First-principles data

According to MS-B86bl, Sr₃MgN (space group Pm3̄m) has a DOS within ~0.4 eV of EF of 0.770 states/eV per atom.

At the r²SCAN+rVV10 level, a Zn-on-Mg substitution in SrCa₃Mg (space group Pm3̄m) (1 in 6) shows a substitutional energy of -0.02 eV.

According to r2SCAN meta-GGA, the neutral Al vacancy (site 1 of 6) in PtNi₂Cu₃Al₆ (space group P4mm) (48-atom cell) has a DOS within ~0.4 eV of EF of 0.288 states/eV per atom.

According to DFT (PBEsol), the Ti₂Rh₃Cu(101̄0) surface (space group P3̄m1) (11.1 Å film) has a workfunction of 4.18 eV.

At the HISS level, Mg₂MnGaN₄ (space group Pmn2₁) (remark: doubtful) shows a direction-averaged hole mass mh (harmonic mean) of 1.266 m_e.

At the HSE06 hybrid DFT level, the chalcopyrite ZnSiSb₂(110) surface (12.8 Å film) (remark: doubtful: it includes the strain energy of another functional's geometry) shows a surface energy of 0.60 J/m2.

According to MS1, a 2D sheet of PdF₄ (space group Cmce) (1 layer) (remark: doubtful: it includes the strain energy of another functional's geometry) has a ΔHf of -1.16 eV per atom.

At the DFT (PBEsol) level, Bi substituting for Pd in Pd2B (space group Pnnm) (1 in 16) shows a DOS within ~0.4 eV of EF of 0.259 states/eV per atom.

At the HISS level, the (100) surface of Pt2Cu13 (space group P-1) (10.6 Å film) shows a computed band gap of 0.00 eV.

At the r²SCAN+rVV10 level, the Cs₂NaFeCl₆ double perovskite(110) surface (7.3 Å film) shows a maximum site-projected spin moment of 4.020 μB.

According to r2SCAN meta-GGA, the Y₃ZnN(100) surface (space group Cmcm) (3.5 Å film) has a mean distance to the closest neighbouring atom of 2.381 Å, a geometric slab thickness excluding atomic radii of 2.450 Å and a shortest interatomic distance d_min of 2.167 Å.

At the HISS+SOC level, the NbWMo(110) surface (space group C2/m) (7.8 Å film) (remark: doubtful: it includes the strain energy of another functional's geometry) shows a surface energy of 3.71 J/m2.

At the HSE06 hybrid DFT level, the neutral Al vacancy in Nb₂RhAl₃ (space group P6₃/mmc) (36-atom cell) shows a DOS within ~0.4 eV of EF of 0.516 states/eV per atom.

According to vdW-DF2, the PbCdZn₂Se₄(100) surface (space group I4̄) (12.2 Å film) (remark: doubtful: the cells may differ in a second way, such as a distortion that only some of them made, so their differences needn't come from the stated change) has an electron affinity χ of 4.71 eV.

According to r²SCAN+SOC, the Hf₂AgCu(110) surface (space group P4mm) (11.7 Å film) has a DOS within ~0.2 eV of EF of 0.587 states/eV per atom.

At the DFT (PBEsol) level, the Fe₅Co₃(100) surface (space group I4/mmm) (4.0 Å film) shows a magnetic moment per atom of 2.34 Bohr magnetons per atom.

At the PBEsol+D3 level, the neutral Ga vacancy (next to 1 As, 1 Ga and 2 P) in Ga₂PAs (space group P2₁/m) (32-atom cell) shows a computed energy gap between occupied and unoccupied states of 0.000 eV.

At the HSE06 hybrid DFT level, the neutral Te vacancy (site 3 of 7) in Ge₂Sb₄STe₇ (space group Cm) (42-atom cell) shows a computed energy gap between occupied and unoccupied states of 0.098 eV.

According to r²SCAN+D3(BJ), TiMoS₄ (space group P6̄m2) has a ΔHf of -1.22 eV per atom.

According to mTASK, a 2D sheet of ZnIn₂Se₄ (space group P3m1) (1 layer) (remark: doubtful) has a workfunction of 6.48 eV.

At the WC level, the orthorhombic CsO₄I(001) surface (21.6 Å film) shows a valence band maximum below the vacuum level of 6.94 eV.

According to DFT (PBEsol), a Ti-on-vanadium substitution in V₆WSi (space group Pm3̄) (1 in 24) has a DOS within ~0.4 eV of EF of 0.969 states/eV per atom.

According to HISS, Ni₄Cu₃Zn (space group I4/mmm) (remark: doubtful) has a DOS within ~0.2 eV of EF of 0.233 states/eV per atom.

According to vdW-DF2, the Mg₂Pb₂SnS₅(112̄0) surface (space group R3m) (3.9 Å film) has an electron affinity χ of 3.12 eV.

At the r2SCAN meta-GGA level, the GeSiO₄(010) surface (space group Pc) (14.2 Å film) shows a surface energy of 1.67 J/m2.

At the PET-MAD-S 1.6 (machine-learned potential) level, InGe₃ (space group I4/mmm) shows a ΔHf of 0.46 eV per atom.

According to r2SCAN meta-GGA, a neutral Mg-on-Ge antisite defect in MgRu₂Ge₂ (space group P4/mbm) (30-atom cell) has a mean outward NN displacement Δr around the defect of 0.043 Å and a maximum host-atom displacement of 0.210 Å.

At the r2SCAN meta-GGA level, Mg₂LaZn₂Sn₂ (space group R3̄m) shows a ΔHf of -0.34 eV per atom.

At the r2SCAN meta-GGA level, the V₃Si₂(100) surface (space group P4/mbm) (6.3 Å film) shows a mean distance to the closest neighbouring atom of 2.422 Å, a geometric slab thickness excluding atomic radii of 5.087 Å and a shortest interatomic distance d_min of 2.402 Å.

According to r²SCAN+D3(BJ)-ATM+SOC, the neutral Te vacancy in Ta₄CuTe₄Se₄ (space group I4̄m2) (26-atom cell) (remark: doubtful: the average over energy may be far from the value at the Fermi level itself, and can even change the other way) has a DOS within ~0.4 eV of EF of 0.422 states/eV per atom.

According to r2SCAN meta-GGA, the neutral C vacancy in Hf₂Nb₂CN₃ (space group P4/mmm) (32-atom cell, from the pure elements) (remark: doubtful) has a defect formation enthalpy ΔHf of 0.51 eV.

At the DFT (PBEsol) level, the (100) surface of YFeB (space group P4/nmm) (5.3 Å film) shows a mean distance to the closest neighbouring atom of 2.186 Å, a geometric slab thickness excluding atomic radii of 3.567 Å and a shortest interatomic distance d_min of 1.899 Å.